DFT results

Calculations on an unsupported (112) nanosheet comprising 8 cationic layers of t-HfO2 (P42/nmc) (indexed on a 3.6 × 3.6 × 5.2 Å cell, with 1 × (O replaced by NH) on each face per 36 Å² cell) with r2SCAN+rVV10 (remark: the same calculation in HSE06 missed its lab check; it may have no barrier to the lower form; sensitive to the arrangement of H; only metastable; the k-mesh can miss a band edge) yield an ionisation energy from the bulk band edge (mean of both faces) of 7.36 eV.
Calculations on an isolated slab with 3 metal-atom layers built from bulk ferroelectric Pca21 ZrO2 in the (111) orientation (polar axis c, with 1 × (OH⁻ added on the positive face and H⁺ added on the negative face) per 46 Å² cell) with r2SCAN+rVV10 (remark: not checked against measurements; sensitive to the arrangement of H; the k-mesh can miss a band edge) yield an ionization energy I at the face with positive polarization charge of 6.53 eV, an ionisation potential at the negatively polarised face of 6.19 eV, an E_vac − E_CBM at the positive polar face of 2.43 eV, an electron affinity of the negative polar surface of 2.09 eV and a calculated bandgap (counting any surface states) of 4.10 eV.
With r2SCAN+rVV10, we obtain for an unsupported (112) nanosheet comprising 3 cationic layers of t-Hf0.5Zr0.5O2 (P42/nmc) (indexed on a 3.6 × 3.6 × 5.2 Å cell, Hf and Zr in alternate planes, bare, held to its symmetry) (remark: the same calculation in HSE06 missed its lab check; keeps its phase only while its symmetry is held; the k-mesh can miss a band edge) an ionisation energy from the bulk band edge (mean of both faces) of 6.56 eV.
Calculations on an isolated slab with 6 metal-atom layers built from bulk ferroelectric Pca21 ZrO2 in the (100) orientation (polar axis c, 1×2 cell, bare, doped with 1 Al for Zr and 1 interstitial H per 51 Å² cell, dopants in the outermost cation layer) with one-shot HSE06 on r2SCAN+rVV10 orbitals and geometries (remark: not checked against measurements; the doped film is only metastable; the k-mesh can miss a band edge) yield an ionization potential (IP) at the face nearest the dopants of 8.34 eV, an E_vac − E_VBM at the far surface of 8.35 eV, an electron affinity (EA) at the face closest to the dopants of 3.12 eV, a far-side electron affinity of 3.13 eV and a calculated bandgap (counting any surface states) of 5.22 eV.
Calculations on a free-standing (100) film of 6 cation layers cut from θ (C2/m) Al2O3 (indexed on a 11.8 × 2.9 × 5.6 Å cell, 2×1 cell, with 1 × (O replaced by 2 F) on each face per 33 Å² cell) with one-shot HSE06 on r2SCAN+rVV10 orbitals and geometries (remark: not checked against measurements; the k-mesh can miss a band edge) yield an average ionization potential of the two surfaces of 10.32 eV, an electron affinity averaged over both surfaces of 3.84 eV and a calculated bandgap (counting any surface states) of 6.48 eV.
With one-shot HSE06 on r2SCAN+rVV10 orbitals and geometries, we obtain for a substrate-free film of 3 cation layers cut parallel to (0001) from a wurtzite-type AlN crystal (P63mc) (2×2 cell, with 3 × (F⁻ added on the positive face and H⁺ added on the negative face) per 33 Å² cell) (remark: this method missed its lab check; sensitive to the arrangement of H; the k-mesh can miss a band edge) a bulk-referenced IP on the positive side of the polarization of 9.80 eV and an ionisation energy I from bulk Ev at the surface with negative bound charge of 5.15 eV.
Calculations on a self-supporting (100)-cut sheet of tetragonal anatase (I41/amd) TiO2 made up of 8 layers of cations (at +2% biaxial strain, bare) with r2SCAN+rVV10 (remark: the same calculation in HSE06 missed its lab check; the k-mesh can miss a band edge) yield an ionisation energy from the bulk band edge (mean of both faces) of 7.46 eV.
Calculations on a cubic GaN (100) slab model (rock salt, Fm-3m, 9 cation layers, no substrate) (bare) with r2SCAN+rVV10 (remark: the same calculation in HSE06 missed its lab check; the k-mesh can miss a band edge) yield an ionisation energy from the bulk band edge (mean of both faces) of 4.88 eV.